{"formula": "Cu2Au2In", "sg": "C2/m", "xc": "r²SCAN", "electronic DOS at the Fermi energy [per eV per atom]": 0.29}
{"formula": "Sb5 Sn4 Zn1", "sg": "R3m", "xc": "r²SCAN+rVV10", "bare intraband plasma frequency ħω_p [eV]": 1.95, "lowest plasmon energy ħω_pl [eV]": 13.62, "absorptance averaged over the solar spectrum in the opaque limit [%]": 57, "visible transmittance T_vis at a film thickness of 10 nm [%]": 37, "bandwidth of hyperbolic dispersion [eV]": 0.00, "average interband dielectric loss factor ε″ over the 800–2500 nm band": 17}
{"formula": "In2Te2Se", "sg": "Cc", "xc": "HSE06", "computed smallest direct band-gap energy E_g,dir [eV]": 1.69, "computed E_g^SOC [eV]": 1.49, "computed minimum direct band gap with spin-orbit coupling [eV]": 1.49}
{"formula": "WCr2Ni9", "sg": "P4/mmm", "xc": "r²SCAN", "remark": "metallic, and in good metals electrons carry most of the heat", "B/G": 2.08, "longitudinal speed of sound [km/s]": 5.89, "v_t [km/s]": 3.19, "mean sound velocity v_m [km/s]": 3.56, "Debye temperature [K]": 472, "minimum lattice thermal conductivity [W/(m K)]": 1.4}
{"formula": "La4 Sn8 Ti1", "sg": "Pmm2", "xc": "r²SCAN", "magnitude of m_s(Ti) with SOC [μB]": 0.93}
{"formula": "Ag1 Cu1 O4 Sc2", "sg": "P-6m2", "xc": "r²SCAN", "B/G": 3.32, "longitudinal speed of sound [km/s]": 6.26, "v_t [km/s]": 2.90, "mean sound velocity v_m [km/s]": 3.27, "Debye temperature [K]": 411, "minimum lattice thermal conductivity [W/(m K)]": 1.2}
{"formula": "Be17 W2", "sg": "R-3m", "xc": "r²SCAN", "bare intraband plasma frequency ħω_p [eV]": 4.13, "minimum unscreened plasma energy over polarizations [eV]": 4.08, "lowest plasmon energy ħω_pl [eV]": 20.77, "absorptance averaged over the solar spectrum in the opaque limit [%]": 43, "visible transmittance T_vis at a film thickness of 10 nm [%]": 31, "bandwidth of hyperbolic dispersion [eV]": 0.00}
{"formula": "melilite-type Sr2ZnGe2OS6", "xc": "GW (G0W0 from r²SCAN)", "computed band gap E_g [eV]": 4.33, "expt.": "band gap = 3.73 eV (tetragonal)"}